Computed values

Q: What does r2SCAN give for the (110) surface of Y5AlSe4 in I4/m?
A: The surface energy γ is 0.77 J m⁻².

Task: estimate the r2SCAN result for the (100) surface of Cs2NaTlF6 in Fm-3m.
Answer: surface energy γ 0.39 J m⁻²

Q: What does r2SCAN give for Au1 N1 Sr2(010) surface in No. 63?
A: The surface energy γ is 0.53 J m⁻².

Task: estimate the PBEsol result for CsCl-type TiBe(221) surface.
Answer: surface energy γ 2.84 J m⁻²

Q: What does r2SCAN give for Cd1 Mg2 Te3(010) surface in No. 9?
A: The surface energy γ is 0.33 J m⁻².

Task: estimate the r2SCAN result for C1 N2 Ti4(012) surface in No. 63.
Answer: surface energy γ 2.16 J m⁻²

Q: What does r2SCAN give for Ba3 P6 Si4(011) surface in No. 11?
A: The surface energy γ is 0.61 J m⁻².

Task: estimate the r2SCAN result for the (211) surface of Li2HgSnTe4 in I-42m.
Answer: surface energy γ 0.31 J m⁻²

Task: estimate the r²SCAN+rVV10 result for the (0001) surface of InGeSe3 in P-31m.
Answer: surface energy γ 0.14 J m⁻²

Q: What does r2SCAN give for Ge5 La8 Te1(301) surface in No. 82?
A: The surface energy γ is 0.92 J m⁻².

Q: What does r2SCAN give for Al2 S6 Zn3(11-23) surface in No. 146?
A: The surface energy γ is 0.63 J m⁻².

Q: What does r2SCAN give for La1 O9 V3(101) surface in No. 11?
A: The surface energy γ is 0.53 J m⁻².

Task: estimate the r2SCAN result for the (010) surface of Rb4As2S5 in Cc.
Answer: surface energy γ 0.25 J m⁻²

Task: estimate the r2SCAN result for the (110) surface of NaSi2N3 in Cmc21.
Answer: surface energy γ 1.56 J m⁻²

Q: What does r²SCAN+rVV10 give for the (0001) surface of NaMn3Se6 in P-3m1?
A: The surface energy γ is 0.23 J m⁻².

Task: estimate the r2SCAN result for Fe11 Mo1 Y1(103) surface in No. 44.
Answer: surface energy γ 2.32 J m⁻²

Q: What does r²SCAN+rVV10 give for the (001) surface of InSnF3 in Cm?
A: The surface energy γ is 0.15 J m⁻².

Task: estimate the r2SCAN result for Ga1 Rh5 Zr2(100) surface in No. 123.
Answer: surface energy γ 2.28 J m⁻²

Q: What does r2SCAN give for K1 Rb1 S1(011) surface in No. 62?
A: The surface energy γ is 0.29 J m⁻².

Q: What does r2SCAN give for the (1-20) surface of Hf7N8 in P-1?
A: The surface energy γ is 1.61 J m⁻².

Task: estimate the r2SCAN result for As1 Sb3 Te3(0001) surface in No. 166.
Answer: surface energy γ 0.05 J m⁻²

Task: estimate the r2SCAN result for Cu1 Sb3 Zr5(0001) surface in No. 193.
Answer: surface energy γ 1.47 J m⁻²

Q: What does r²SCAN+rVV10 give for Ni1 Sn6 Tm2(110) surface in No. 65 (NSP calculation)?
A: The surface energy γ is 1.08 J m⁻².

Q: What does r2SCAN give for orthorhombic magnesium silicon nitride(010) surface in No. 33?
A: The surface energy γ is 2.16 J m⁻².